| compound | case | functional | remark | depth of the lowest point of the Xe trajectory below the topmost target atom (negative above it) [Å] | smallest projectile–Pt internuclear distance during the collision [Å] | maximum recoil energy E$_r$,max of Pt slab atoms [eV] |
|---|---|---|---|---|---|---|
| clean (111) surface of platinum | one impact of a neutral 14.3 eV Xe atom, incident angle 45° (0° = normal), undeflected path 1.84 Å from one Pt and 1.91 Å from a second, both in the topmost layer, sample at 0 K | r²SCAN molecular dynamics | one trajectory, not a mean | -1.54 | 2.10 | 2.81 |